Computed values

Q: What does HSE06 give for neutral V_As (site 1 of 3) in monoclinic InAl5N3As3 (space group Cm, #8) (36-site supercell, all Δμ = 0 relative to the elemental phases) (remark: doubtful: it includes the strain energy of another functional's geometry)?
A: The defect formation enthalpy ΔH_f is 2.2 eV.